Calculated properties

Task: estimate the DFT-r2SCAN result for intermetallic Zr$_{12}$Co$_{15}$Al$_{32}$ in P4/mmm, #123.
Answer: volume 15 Å³/atom